DFT results

compound, case, method, remark, energy relative to the average of the two neighboring charge states (positive if this form is never stable) [eV]
amorphous Ga-Zn-O with Ga:Zn = 1:1, "O vacancy holding one H (charge 0; as H on metal; the missing O was bonded to 2 Ga and 2 Zn; nearest metals Ga at 1.7 Å, Ga at 1.9 Å, Zn at 2.2 Å, Zn at 2.4 Å and Zn at 3.5 Å)", HSE06, not checked against measurements; a learned potential made the glass, 0.59